Formula; System; Method; Average N–C distance over 3 neighbors for the second of the defect's two N atoms [Å]; Mean N–C distance (one N of the defect pair to 3 C neighbours) [Å]; Total spin magnetic moment [Bohr magnetons]
diamond (C); N_C–N_C pair, defect charge 0, local symmetry D3d; r²SCAN; 1.445; 1.445; 0